Calculated properties

amorphous InGaZnO4 (a-InGaZnO4), Zn atom (bonded to 4 O; 2.82 Å from the defect) at interstitial H (charge -1; as a hydroxyl; nearest metals Zn at 2.5 Å, Ga at 2.7 Å, Zn at 2.7 Å, In at 2.8 Å and Zn at 2.8 Å) by LAK on r2SCAN geometries (remark: such values missed their lab check; a learned potential made the glass; metals trap two of the electrons, and in HSE06 such forms are almost never as stable as charge +1; includes a lasting rearrangement of the glass) => quadrupole coupling C_Q of ⁶⁷Zn 17.5 MHz
amorphous 2:1:1 indium-gallium-zinc oxide, Zn atom (bonded to 4 O; 3.67 Å from the defect) at an O vacancy holding two H (charge 0; as two H on metals; the missing O was bonded to 1 In, 1 Ga and 1 Zn; nearest metals Zn at 1.5 Å, Ga at 2.0 Å, In at 2.2 Å, Ga at 2.8 Å and Zn at 3.7 Å) by HSE06 on r2SCAN geometries (remark: such values missed their lab check; a learned potential made the glass) => quadrupole coupling C_Q of ⁶⁷Zn 25.8 MHz
amorphous 3:1:2 indium-gallium-zinc oxide, Zn atom (bonded to 5 O; 3.52 Å from the defect) at interstitial H (charge -1; as H on metal; nearest metals Ga at 1.6 Å, Zn at 2.1 Å, In at 3.1 Å, Zn at 3.2 Å and In at 3.3 Å) by r²SCAN (remark: such values missed their lab check; a learned potential made the glass; usually not the lowest form at this charge; includes a lasting rearrangement of the glass) => quadrupole coupling C_Q of ⁶⁷Zn -23.3 MHz, field-gradient asymmetry η 0.79
a-InZnO (In:Zn = 1:3), Zn atom (bonded to 4 O; 2.79 Å from the defect) at an O vacancy holding one H (charge -1; as H on metal; the missing O was bonded to 1 In and 3 Zn; nearest metals Zn at 1.5 Å, Zn at 2.0 Å, Zn at 2.1 Å, In at 2.1 Å and In at 3.5 Å) by HSE06 on r2SCAN geometries (remark: such values missed their lab check; a learned potential made the glass; it may ionize in a larger cell; metals trap two of the electrons, and in HSE06 such forms are almost never as stable as charge +1) => quadrupole coupling C_Q of ⁶⁷Zn 30.7 MHz
amorphous 5:1:3 indium-gallium-zinc oxide, Zn atom (bonded to 5 O; 2.62 Å from the defect) at interstitial H (charge -1; as a hydroxyl; nearest metals Zn at 2.3 Å, Zn at 2.6 Å, Zn at 2.6 Å, In at 2.7 Å and Ga at 3.0 Å) by r²SCAN (remark: such values missed their lab check; a learned potential made the glass; it may ionize in a larger cell; metals trap two of the electrons, and in HSE06 such forms are almost never as stable as charge +1) => quadrupole coupling C_Q of ⁶⁷Zn 15.8 MHz, field-gradient asymmetry η 0.39
amorphous 2:1:2 indium-gallium-zinc oxide, Zn atom (bonded to 4 O; 3.68 Å from the defect) at an O vacancy (charge +2; the missing O was bonded to 1 Ga and 3 Zn; nearest metals Ga at 2.1 Å, Zn at 2.2 Å, Zn at 2.3 Å, Zn at 2.7 Å and Zn at 3.2 Å) by HSE06 on r2SCAN geometries (remark: such values missed their lab check; a learned potential made the glass; includes a lasting rearrangement of the glass) => quadrupole coupling C_Q of ⁶⁷Zn -15.5 MHz
a-GaZnO (Ga:Zn = 1:1), Zn atom (bonded to 5 O; 3.05 Å from the defect) at an O vacancy holding one H (charge -1; as H on metal; the missing O was bonded to 2 Ga and 2 Zn; nearest metals Zn at 1.9 Å, Ga at 2.1 Å, Ga at 2.1 Å, Zn at 2.2 Å and Zn at 3.2 Å) by r²SCAN (remark: such values missed their lab check; a learned potential made the glass; metals trap two of the electrons, and in HSE06 such forms are almost never as stable as charge +1) => quadrupole coupling C_Q of ⁶⁷Zn -15.8 MHz, field-gradient asymmetry η 0.84
amorphous In-Ga-Zn oxide (In:Ga:Zn = 1:1:4), Zn atom (bonded to 3 O; to 4 O without the defect; 1.82 Å from the defect) at an O vacancy (charge 0; the missing O was bonded to 4 Zn; nearest metals Zn at 1.7 Å, Zn at 1.8 Å, Zn at 2.0 Å, Zn at 2.1 Å and Zn at 2.8 Å) by LAK on r2SCAN geometries (remark: such values missed their lab check; a learned potential made the glass) => quadrupole coupling C_Q of ⁶⁷Zn 17.7 MHz